Simulation summary

PBEsol predicts that orthorhombic PdNiGe₂ [Pmn2₁] (-1.5% biaxial strain in the (001) plane) has a calculated bandgap of 0.00 eV.

PBE0 gives monoclinic TaSbO₅ [Pm] a calculated bandgap of 3.60 eV.

PET-OMat-S (machine-learned potential) gives orthorhombic NbHf [Cmmm] an energy per atom referenced to the CuPt-type structure of -86.78 meV atom⁻¹.

r2SCAN gives HfZrTa2O8 [Pm] (-4.5% uniaxial strain along [100]) an electronic DOS in a window of about ±0.4 eV centered on the Fermi energy of 0.386 states/eV per atom, a strain energy of 16.82 meV atom⁻¹ and a stress along the uniaxial loading direction (positive for tension) of -10.83 GPa.